Relaxed structures from a DFT study of Mg on Si's site at the Si core of the 90° Shockley partial in SiC (F-43m)

They can include metastable forms and reference structures, such as a clean host or a free molecule. Learned potentials proposed many of the starting structures, and made any amorphous part.

The defect in the dipole's cell (C288MgSi287), relaxed in r2SCAN:
576
Lattice="15.0888 -15.1411 0.0158 16.9147 15.1411 -0.0209 0 0 12.3218" pbc="T T T"
Si 17.466 -12.283 0.014
C 12.056 -10.418 0.013
C 17.398 -10.396 0.01
Si 13.838 -9.781 0.012
C 8.443 -7.886 0.02
C 13.824 -7.885 0.009
Si 15.609 -7.256 0.007
Si 10.242 -7.247 0.008
C 15.644 -5.364 0.005
C 20.927 -5.374 0.005
Si 22.7 -4.783 0.021
Si 6.613 -4.692 0.017
Si 12.088 -4.723 0.003
Si 17.432 -4.734 0.002
C 22.754 -2.897 0.022
C 27.849 -2.916 0.007
C 6.553 -2.798 0.012
Si 2.892 -2.193 0.014
Si 14.024 -2.206 0
C 2.642 -0.306 0.033
C 14.264 -0.315 0.002
Si 0.827 0.323 0.005
C 16.263 2.211 -0.004
C 27.27 2.156 0.006
Si 18.071 2.844 -0.007
Si 29.047 2.827 -0.004
Si 12.789 2.884 -0.006
C 12.843 4.748 0
C 18.147 4.734 0
C 23.548 4.681 0.03
Si 25.352 5.328 0.007
Si 14.616 5.369 -0.001
Si 19.947 5.356 0.005
C 9.341 7.246 -0.004
C 14.63 7.249 0.004
C 19.967 7.255 0.003
Si 11.103 7.853 0.019
Si 16.398 7.886 -0.001
Si 21.758 7.889 0.009
C 11.084 9.717 0.047
C 16.366 9.774 -0.004
C 21.74 9.793 -0.001
Si 12.83 10.355 0.005
Si 18.133 10.41 -0.006
C 18.043 12.3 -0.013
Si 14.476 12.907 -0.016
Si 23.543 2.756 0.065
Si 24.525 -2.322 0.17
C 25.058 -0.499 0.606
C 26.593 -0.494 1.316
C 13.058 -12.937 1.548
C 20.035 -10.362 1.533
Si 16.509 -9.772 1.549
C 16.492 -7.884 1.546
C 21.775 -7.871 1.539
Si 12.93 -7.258 1.549
Si 23.546 -7.289 1.55
Si 18.263 -7.249 1.545
C 12.965 -5.355 1.548
C 18.292 -5.367 1.542
Si 9.364 -4.67 1.521
Si 14.77 -4.733 1.545
Si 20.067 -4.75 1.544
C 20.149 -2.865 1.538
C 14.874 -2.839 1.543
C 9.401 -2.746 1.469
Si 11.284 -2.177 1.519
Si 16.692 -2.207 1.536
C 22.171 -0.38 1.487
C 11.581 -0.285 1.532
C 16.925 -0.319 1.52
Si 13.439 0.345 1.535
Si 18.755 0.312 1.495
Si 30.182 0.311 1.512
Mg 8.395 0.42 1.511
C 3.272 2.232 1.535
C 13.612 2.221 1.533
C 18.952 2.2 1.525
C 8.41 2.456 1.514
Si 20.79 2.805 1.532
Si 4.994 2.909 1.522
Si 15.406 2.85 1.535
C 15.483 4.735 1.539
C 20.842 4.709 1.542
C 26.244 4.663 1.541
C 10.224 4.792 1.536
Si 6.7 5.412 1.513
Si 11.978 5.381 1.547
Si 17.268 5.368 1.539
C 17.289 7.259 1.54
Si 13.746 7.873 1.547
Si 19.072 7.892 1.541
C 13.717 9.75 1.548
C 19.047 9.79 1.537
Si 15.466 10.396 1.537
Si 20.831 10.434 1.539
C 15.378 12.281 1.524
Si 17.119 12.931 1.524
C 16.899 14.821 1.518
Si 14.82 -12.297 1.551
C 14.741 -10.408 1.55
Si 11.133 -9.809 1.554
C 11.131 -7.893 1.55
Si 7.545 -7.236 1.563
C 23.543 -5.441 1.558
C 7.551 -5.306 1.554
Si 25.293 -4.836 1.625
C 3.845 -2.805 1.559
Si 21.924 -2.27 1.552
Si 26.968 -2.329 1.555
Si 5.643 -2.147 1.574
C 5.414 -0.248 1.598
Si 3.515 0.352 1.557
Si 26.27 2.725 1.553
Si 10.142 2.929 1.553
Si 22.652 5.327 1.568
C 11.99 7.245 1.555
C 22.666 7.249 1.551
C 25.265 -2.993 1.715
C 24.383 2.107 1.657
Si 23.92 0.233 1.868
C 29.285 -0.337 3.011
Si 21.338 0.27 3.016
Si 27.406 0.263 2.963
Si 7.574 2.989 3.035
C 15.721 -12.927 3.089
Si 17.471 -12.285 3.094
C 12.053 -10.426 3.09
C 17.398 -10.401 3.088
Si 13.836 -9.785 3.088
Si 19.152 -9.757 3.084
C 8.442 -7.891 3.099
C 13.824 -7.89 3.087
C 19.132 -7.884 3.084
Si 15.608 -7.257 3.085
Si 20.895 -7.266 3.082
Si 10.237 -7.24 3.088
C 15.645 -5.367 3.082
C 20.903 -5.409 3.084
C 10.256 -5.316 3.08
Si 22.67 -4.842 3.091
Si 12.074 -4.707 3.086
Si 17.431 -4.734 3.081
Si 6.656 -4.645 3.103
C 22.676 -3.016 3.088
C 27.853 -2.902 3.102
C 12.148 -2.8 3.083
C 17.533 -2.846 3.076
C 6.655 -2.682 3.109
Si 2.881 -2.197 3.09
Si 14.006 -2.198 3.08
Si 19.324 -2.221 3.074
Si 8.624 -2.134 3.088
C 2.648 -0.304 3.08
C 14.245 -0.31 3.08
C 19.542 -0.333 3.051
Si 0.838 0.324 3.067
Si 10.813 0.346 3.135
Si 16.08 0.325 3.066
C 11 2.234 3.074
C 16.268 2.211 3.069
C 21.654 2.157 3.094
C 27.246 2.161 3.065
C 5.819 2.366 3.086
Si 18.077 2.841 3.068
Si 29.036 2.816 3.061
Si 12.767 2.855 3.083
C 12.841 4.735 3.084
C 18.152 4.734 3.076
C 23.544 4.679 3.13
C 7.564 4.841 3.073
Si 25.352 5.323 3.088
Si 9.336 5.404 3.073
Si 14.611 5.363 3.082
Si 19.952 5.357 3.081
C 14.628 7.245 3.085
C 9.339 7.259 3.082
C 19.975 7.263 3.08
Si 11.107 7.85 3.101
Si 16.396 7.883 3.081
Si 21.771 7.902 3.087
C 11.093 9.702 3.128
C 16.364 9.771 3.077
C 21.765 9.825 3.08
Si 12.829 10.359 3.094
Si 18.13 10.408 3.075
C 18.036 12.298 3.065
Si 14.471 12.916 3.056
C 9.167 -0.394 3.2
Si 6.032 0.524 3.238
Si 23.531 2.756 3.185
Si 24.358 -2.346 3.267
C 23.844 -0.512 3.731
C 22.303 -0.499 4.402
Si 8.132 0.498 4.352
C 26.737 -0.381 4.548
C 13.042 -12.941 4.623
Si 14.812 -12.303 4.628
C 14.736 -10.412 4.629
C 20.025 -10.353 4.639
Si 11.151 -9.788 4.631
Si 16.505 -9.774 4.628
C 11.142 -7.882 4.626
C 16.489 -7.887 4.626
C 21.772 -7.86 4.63
Si 12.935 -7.252 4.625
Si 18.258 -7.252 4.623
Si 23.545 -7.277 4.638
Si 7.543 -7.242 4.641
C 12.971 -5.354 4.619
C 18.286 -5.372 4.622
C 23.545 -5.423 4.644
C 7.549 -5.318 4.641
Si 20.06 -4.761 4.622
Si 9.369 -4.695 4.647
Si 14.773 -4.731 4.619
C 20.134 -2.888 4.618
C 3.812 -2.833 4.628
C 14.878 -2.839 4.613
Si 21.907 -2.326 4.61
Si 26.963 -2.272 4.632
Si 5.583 -2.152 4.635
Si 16.692 -2.204 4.613
C 16.921 -0.317 4.604
Si 3.428 0.338 4.648
Si 13.438 0.339 4.649
Si 18.732 0.317 4.594
Si 30.16 0.308 4.57
C 3.253 2.231 4.628
C 13.635 2.222 4.617
C 18.94 2.206 4.612
C 8.428 2.329 4.576
Si 15.416 2.849 4.614
Si 20.77 2.819 4.618
Si 26.341 2.804 4.638
Si 4.974 2.919 4.631
Si 10.183 2.909 4.607
C 15.49 4.736 4.619
C 20.835 4.718 4.626
C 26.28 4.707 4.623
C 10.21 4.775 4.611
Si 22.645 5.337 4.65
Si 6.69 5.423 4.608
Si 11.978 5.374 4.626
Si 17.271 5.366 4.618
C 11.986 7.239 4.638
C 17.289 7.256 4.62
C 22.662 7.253 4.633
Si 13.747 7.869 4.626
Si 19.07 7.886 4.621
C 13.719 9.743 4.627
C 19.039 9.779 4.615
Si 15.466 10.397 4.616
Si 20.818 10.42 4.617
C 15.375 12.287 4.602
Si 17.117 12.931 4.603
C 16.899 14.824 4.581
Si 25.302 -4.824 4.683
C 25.28 -2.972 4.739
C 9.408 -2.798 4.667
Si 11.289 -2.154 4.653
C 5.175 -0.284 4.686
C 11.627 -0.269 4.693
C 24.557 2.14 4.742
Si 24.99 0.259 4.954
C 7.788 -0.295 6.03
Si 21.51 0.262 6.045
Si 8.318 -2.154 6.116
Si 19.334 -2.217 6.149
C 19.626 -0.334 6.096
C 29.368 -0.34 6.127
Si 16.096 0.324 6.147
Si 27.572 0.262 6.082
C 21.686 2.159 6.136
Si 7.58 2.945 6.115
C 7.571 4.802 6.137
Si 9.337 5.394 6.148
C 18.034 12.297 6.148
Si 14.476 12.907 6.144
C 15.708 -12.928 6.172
Si 17.455 -12.284 6.175
C 12.056 -10.42 6.173
C 17.392 -10.395 6.171
Si 13.838 -9.782 6.171
Si 19.143 -9.735 6.167
C 8.444 -7.89 6.181
C 13.825 -7.886 6.167
C 19.133 -7.861 6.166
Si 10.246 -7.257 6.172
Si 15.608 -7.255 6.166
Si 20.902 -7.241 6.166
C 10.281 -5.355 6.165
C 15.644 -5.363 6.162
C 20.925 -5.37 6.168
Si 22.7 -4.781 6.182
Si 6.602 -4.703 6.177
Si 12.092 -4.724 6.162
Si 17.431 -4.732 6.161
C 22.753 -2.896 6.183
C 27.849 -2.916 6.168
C 6.523 -2.813 6.176
C 12.2 -2.831 6.156
C 17.535 -2.841 6.155
Si 2.879 -2.196 6.175
Si 14.034 -2.199 6.158
C 2.618 -0.309 6.192
C 14.31 -0.316 6.156
Si 0.815 0.321 6.165
Si 6.035 0.362 6.201
C 16.276 2.212 6.154
C 27.27 2.155 6.167
C 5.867 2.261 6.155
C 11.073 2.351 6.153
Si 18.076 2.845 6.152
Si 23.543 2.755 6.226
Si 29.047 2.825 6.156
Si 12.822 2.902 6.156
C 18.151 4.734 6.16
C 23.547 4.679 6.19
C 12.866 4.767 6.164
Si 25.352 5.325 6.168
Si 14.627 5.38 6.161
Si 19.948 5.355 6.165
C 9.338 7.248 6.158
C 14.636 7.257 6.166
C 19.965 7.252 6.164
Si 11.102 7.855 6.179
Si 16.401 7.889 6.16
Si 21.755 7.884 6.17
C 11.083 9.718 6.208
C 16.365 9.775 6.157
C 21.731 9.785 6.161
Si 12.829 10.356 6.166
Si 18.13 10.409 6.156
Si 24.525 -2.322 6.331
Si 10.921 0.502 6.274
C 25.059 -0.499 6.767
Si 8.817 0.51 7.322
C 26.594 -0.494 7.477
C 9.418 -2.746 7.62
C 22.169 -0.378 7.648
C 8.447 2.324 7.634
C 13.055 -12.938 7.71
Si 14.816 -12.297 7.714
C 14.738 -10.408 7.712
C 20.024 -10.358 7.694
Si 11.134 -9.813 7.716
Si 16.505 -9.77 7.711
C 11.135 -7.901 7.713
C 16.49 -7.883 7.707
C 21.771 -7.87 7.7
Si 12.932 -7.262 7.709
Si 23.543 -7.288 7.711
Si 7.547 -7.237 7.723
Si 18.259 -7.246 7.706
C 12.972 -5.361 7.706
C 18.29 -5.363 7.703
C 23.542 -5.44 7.719
C 7.554 -5.304 7.712
Si 9.374 -4.674 7.675
Si 14.774 -4.733 7.704
Si 20.064 -4.745 7.706
C 20.146 -2.861 7.698
C 3.826 -2.816 7.721
C 14.883 -2.839 7.702
Si 21.923 -2.268 7.713
Si 26.968 -2.329 7.716
Si 11.341 -2.159 7.677
Si 16.698 -2.203 7.696
Si 5.61 -2.145 7.735
C 11.767 -0.303 7.724
C 16.941 -0.316 7.681
Si 3.474 0.344 7.729
Si 13.507 0.328 7.701
Si 18.762 0.314 7.656
Si 30.18 0.31 7.675
C 3.255 2.23 7.697
C 13.647 2.22 7.697
C 18.957 2.202 7.687
Si 26.27 2.724 7.714
Si 20.792 2.806 7.693
Si 4.973 2.913 7.68
Si 15.423 2.852 7.697
Si 10.196 2.952 7.679
C 15.493 4.738 7.701
C 20.844 4.71 7.704
C 26.244 4.661 7.702
C 10.217 4.8 7.698
Si 22.653 5.327 7.729
Si 6.689 5.414 7.671
Si 11.985 5.384 7.702
Si 17.273 5.37 7.7
C 11.988 7.246 7.716
C 22.668 7.25 7.712
C 17.29 7.26 7.702
Si 13.747 7.875 7.707
Si 19.071 7.891 7.702
C 13.716 9.751 7.709
C 19.043 9.786 7.699
Si 15.466 10.396 7.698
Si 20.823 10.429 7.699
C 15.376 12.281 7.686
Si 17.115 12.93 7.687
C 16.896 14.821 7.683
Si 25.292 -4.836 7.786
C 5.308 -0.26 7.778
C 24.382 2.106 7.818
C 25.265 -2.993 7.876
Si 23.919 0.233 8.029
C 9.125 -0.281 9.021
Si 27.406 0.263 9.126
Si 19.147 -9.754 9.245
C 13.825 -7.89 9.249
C 19.129 -7.881 9.244
Si 15.608 -7.257 9.248
Si 20.892 -7.264 9.241
Si 10.241 -7.243 9.247
C 15.646 -5.366 9.245
C 20.901 -5.407 9.244
C 10.265 -5.319 9.233
Si 12.086 -4.717 9.242
Si 17.431 -4.733 9.244
C 22.676 -3.015 9.249
C 12.175 -2.817 9.243
C 17.533 -2.844 9.239
Si 14.029 -2.199 9.242
Si 19.324 -2.219 9.237
Si 8.615 -2.107 9.187
C 19.543 -0.331 9.217
C 29.284 -0.337 9.174
Si 0.831 0.323 9.239
Si 10.877 0.349 9.206
Si 16.11 0.324 9.238
Si 21.339 0.271 9.179
C 11.014 2.238 9.212
C 16.279 2.212 9.237
C 27.245 2.161 9.227
C 5.814 2.363 9.225
Si 18.083 2.843 9.233
Si 29.036 2.815 9.224
Si 12.784 2.858 9.226
Si 7.567 2.963 9.176
C 12.843 4.737 9.24
C 18.156 4.736 9.239
C 7.572 4.816 9.201
Si 25.353 5.324 9.25
Si 9.335 5.406 9.232
Si 14.615 5.365 9.239
Si 19.955 5.359 9.243
C 14.628 7.245 9.245
C 9.337 7.258 9.243
C 19.977 7.265 9.242
Si 16.396 7.884 9.241
Si 21.773 7.905 9.248
C 16.363 9.771 9.238
C 21.768 9.829 9.239
Si 18.128 10.407 9.236
C 18.033 12.296 9.229
Si 14.47 12.916 9.218
C 15.718 -12.927 9.254
Si 17.466 -12.284 9.257
C 12.053 -10.428 9.254
C 17.394 -10.4 9.251
Si 13.836 -9.786 9.251
C 8.444 -7.89 9.26
Si 22.669 -4.841 9.252
Si 6.66 -4.639 9.256
C 27.852 -2.903 9.264
C 6.659 -2.669 9.254
Si 2.877 -2.197 9.256
C 2.635 -0.306 9.26
C 14.306 -0.313 9.254
Si 6.028 0.513 9.346
C 21.655 2.158 9.257
Si 23.532 2.757 9.347
C 23.545 4.68 9.291
Si 11.106 7.849 9.262
C 11.092 9.702 9.29
Si 12.829 10.359 9.255
Si 24.358 -2.346 9.428
C 23.844 -0.512 9.892
Si 8.139 0.522 10.345
C 22.304 -0.499 10.564
C 26.736 -0.381 10.71
Si 30.16 0.308 10.735
C 8.419 2.336 10.699
Si 10.161 2.908 10.732
C 13.042 -12.941 10.786
Si 14.813 -12.302 10.792
C 14.736 -10.411 10.793
C 20.029 -10.354 10.792
Si 11.151 -9.786 10.794
Si 16.505 -9.774 10.791
C 11.142 -7.879 10.788
C 16.489 -7.887 10.788
C 21.774 -7.866 10.779
Si 12.936 -7.253 10.788
Si 18.259 -7.252 10.785
Si 23.545 -7.279 10.799
Si 7.546 -7.235 10.8
C 12.972 -5.356 10.784
C 18.286 -5.372 10.784
C 23.545 -5.424 10.805
C 7.556 -5.304 10.796
Si 20.06 -4.762 10.784
Si 25.302 -4.824 10.844
Si 9.375 -4.679 10.783
Si 14.775 -4.733 10.784
C 20.134 -2.888 10.78
C 3.827 -2.825 10.788
C 9.431 -2.761 10.77
C 14.882 -2.841 10.783
Si 21.907 -2.326 10.771
Si 26.963 -2.272 10.793
Si 11.304 -2.188 10.791
Si 16.696 -2.205 10.78
Si 5.606 -2.142 10.795
C 5.214 -0.276 10.84
C 11.601 -0.295 10.792
C 16.929 -0.317 10.782
Si 3.449 0.342 10.811
Si 13.465 0.341 10.78
Si 18.737 0.317 10.764
C 3.261 2.232 10.785
C 13.62 2.22 10.778
C 18.942 2.207 10.777
Si 15.415 2.85 10.775
Si 20.772 2.821 10.782
Si 26.341 2.805 10.8
Si 4.984 2.92 10.781
C 15.486 4.734 10.78
C 20.837 4.721 10.788
C 26.28 4.708 10.785
C 10.209 4.769 10.766
Si 22.646 5.34 10.811
Si 6.696 5.415 10.755
Si 11.973 5.371 10.78
Si 17.271 5.366 10.779
C 11.985 7.235 10.798
C 17.289 7.256 10.781
C 22.665 7.258 10.793
Si 13.745 7.867 10.786
Si 19.071 7.888 10.782
C 13.718 9.741 10.788
C 19.043 9.783 10.776
Si 15.465 10.396 10.777
Si 20.824 10.426 10.777
C 15.375 12.286 10.765
Si 17.118 12.931 10.766
C 16.897 14.823 10.75
C 25.28 -2.972 10.9
C 24.557 2.141 10.903
Si 24.99 0.259 11.115
C 7.988 -0.33 11.965
Si 8.362 -2.139 12.233
Si 21.511 0.261 12.208
Si 27.571 0.262 12.243
C 15.717 -12.927 12.334
Si 19.151 -9.739 12.327
C 19.137 -7.865 12.326
Si 20.906 -7.248 12.323
C 10.272 -5.335 12.319
C 12.186 -2.826 12.322
C 17.536 -2.844 12.32
Si 19.335 -2.219 12.312
C 19.629 -0.336 12.262
C 29.366 -0.34 12.289
Si 16.081 0.323 12.313
Si 6.126 0.389 12.305
Si 10.982 0.485 12.31
C 21.686 2.158 12.298
C 5.882 2.269 12.302
C 10.992 2.297 12.305
Si 7.599 2.951 12.291
C 7.571 4.814 12.28
Si 9.339 5.389 12.312
